gaseous LaCl3(CO), name: carbonyltrichlorolanthanum / r2SCAN-D4//ωB97X-D3(BJ) (remark: not checked against measurements) / vertical ionization energy: 10.17 eV / adiabatic ionization energy: 9.76 eV / vertical electron affinity: 1.02 eV / adiabatic electron affinity: 2.00 eV / anion vertical detachment energy: 2.70 eV
gaseous IrCp(vtms)(CO), name: carbonyl(cyclopentadienyl)(vinyltrimethylsilane)iridium / PBE0-D3(BJ)//ωB97X-D3(BJ) (remark: not checked against measurements) / vertical ionization energy: 7.42 eV / adiabatic ionization energy: 6.89 eV
gaseous BMe2(CH2SiMe3), name: dimethyl(trimethylsilylmethyl)borane / CCSD(T)//ωB97X-D3(BJ) / vertical ionization energy: 9.99 eV / adiabatic ionization energy: 9.10 eV
gaseous SnH3(NHtBu), name: (tert-butylamido)trihydridotin / CCSD(T)//ωB97X-D3(BJ) (remark: not checked against measurements) / vertical ionization energy: 8.46 eV / adiabatic ionization energy: 7.85 eV
gaseous Pt(CO)2(NCMe), name: (acetonitrile)dicarbonylplatinum / PBE0-D3(BJ)//ωB97X-D3(BJ) (remark: not checked against measurements) / vertical ionization energy: 8.92 eV / adiabatic ionization energy (the cation is rearranged): 7.32 eV / vertical electron affinity: 0.31 eV
gaseous Se(OiPr)2, name: diisopropoxoselenium / CCSD(T)//ωB97X-D3(BJ) (remark: not checked against measurements) / vertical ionization energy: 8.39 eV / adiabatic ionization energy: 7.89 eV / adiabatic electron affinity: 0.79 eV / anion vertical detachment energy: 2.67 eV
gaseous CoI3, name: cobalt triiodide / r2SCAN-D4//ωB97X-D3(BJ) (remark: not checked against measurements; this method's vertical and adiabatic electronic energies are in an impossible order, so at least one is poor) / vertical ionization energy: 8.87 eV / adiabatic ionization energy (the cation is rearranged): 9.20 eV
gaseous Ir(CO)(PMe3), name: carbonyl(trimethylphosphine)iridium / CCSD(T)//ωB97X-D3(BJ) (remark: not checked against measurements) / vertical ionization energy: 7.37 eV / anion vertical detachment energy: 1.91 eV
gaseous La(NH2)(OiPr)2, name: amidodiisopropoxolanthanum / ωB97M-V//ωB97X-D3(BJ) (remark: not checked against measurements) / vertical ionization energy: 8.36 eV / adiabatic ionization energy: 7.43 eV / vertical electron affinity: 0.20 eV / adiabatic electron affinity: 0.31 eV / anion vertical detachment energy: 0.43 eV
gaseous ZrF4(AsH3), name: (arsine)tetrafluorozirconium / CCSD(T)//ωB97X-D3(BJ) (remark: not checked against measurements) / vertical ionization energy: 11.48 eV / adiabatic ionization energy (the cation is in loosely held pieces): 9.57 eV / adiabatic electron affinity (the anion is in loosely held pieces): 0.44 eV / anion vertical detachment energy (the anion is in loosely held pieces): 2.04 eV
gaseous Si(OMe)2(OEt), name: ethoxodimethoxosilicon / CCSD(T)//ωB97X-D3(BJ) (remark: not checked against measurements) / vertical ionization energy: 7.54 eV / adiabatic ionization energy: 5.94 eV / vertical electron affinity: 0.55 eV / adiabatic electron affinity: 1.46 eV / anion vertical detachment energy: 2.35 eV
gaseous Y(OAc)3, name: tris(acetato)yttrium / r2SCAN-D4//ωB97X-D3(BJ) (remark: not checked against measurements; this method's vertical and adiabatic electronic energies are in an impossible order, so at least one is poor) / vertical ionization energy: 9.33 eV / adiabatic ionization energy: 9.43 eV
gaseous Ge(hmds)2, name: bis(bis(trimethylsilyl)amido)germanium / PBE0-D3(BJ)//ωB97X-D3(BJ) (remark: not checked against measurements) / vertical ionization energy: 7.44 eV / adiabatic ionization energy: 6.92 eV / vertical electron affinity: 0.25 eV / adiabatic electron affinity: 0.86 eV / anion vertical detachment energy: 1.34 eV
gaseous TiCl4(thf), name: tetrachloro(tetrahydrofuran)titanium / PBE0-D3(BJ)//ωB97X-D3(BJ) (remark: not checked against measurements) / vertical ionization energy: 10.12 eV / adiabatic ionization energy: 9.30 eV / vertical electron affinity: 2.03 eV / adiabatic electron affinity: 2.55 eV / anion vertical detachment energy: 2.96 eV